Simulation summary

r²SCAN-D4//ωB97X-D3(BJ) predicts that dissociative ionization of gaseous ZrCl₄(PH₃) by electron impact to give ZrCl₄ + PH₃⁺ + 2 e⁻ (remark: not checked against measurements) has a thermodynamic energy threshold E_thr at 0 K of 10.06 eV. CCSD(T)//ωB97X-D3(BJ) predicts that the gas-phase dissociative electron attachment e⁻ + Al(SiH3)Cl → Al(SiH3) + Cl⁻ (remark: not checked against measurements) has a thermodynamic energy threshold E_thr at 0 K of 0.20 eV. B2GP-PLYP-D3(BJ)//ωB97X-D3(BJ) gives the gas-phase dissociative electron attachment e⁻ + IrCp(PMe3) → Ir(PMe3) + Cp⁻ (remark: not checked against measurements) a thermodynamic energy threshold E_thr at 0 K of 1.36 eV. ωB97M-V//ωB97X-D3(BJ) predicts that the gas-phase dissociative ionization e⁻ + Hf(NMe2)4 → Hf(NMe2)3 + NMe2⁺ + 2 e⁻ (remark: not checked against measurements; a ground state's spin is unsure; the ion is taken intact, though it has a lower isomer) has a thermodynamic energy threshold E_thr at 0 K of 12.97 eV. CCSD(T)//ωB97X-D3(BJ) gives electron-induced heterolytic cleavage of gas-phase Ge(OH) into the Ge cation and the OH anion (remark: not checked against measurements) a thermodynamic energy threshold E_thr at 0 K of 10.22 eV. PBE0-D3(BJ)//ωB97X-D3(BJ) gives the gas-phase ion-pair formation e⁻ + WO2Me → WO2⁻ + CH3⁺ + e⁻ (remark: not checked against measurements) a thermodynamic energy threshold E_thr at 0 K of 11.33 eV. CCSD(T)//ωB97X-D3(BJ) predicts that the gas-phase dissociative electron attachment e⁻ + (CH2SiCl2)2 → C2H4Cl3Si2 (SMILES Cl[Si]1C[Si](Cl)(Cl)C1) + Cl⁻ (parent molecule: 1,1,3,3-tetrachloro-1,3-disilacyclobutane) (remark: not checked against measurements) has a thermodynamic energy threshold E_thr at 0 K of 1.21 eV. ωB97M-V//ωB97X-D3(BJ) predicts that the gas-phase dissociative electron attachment e⁻ + Mo(NtBu)2Cl → Mo(NtBu)2 + Cl⁻ (remark: not checked against measurements; a ground state's spin is unsure) has a thermodynamic energy threshold E_thr at 0 K of 1.18 eV.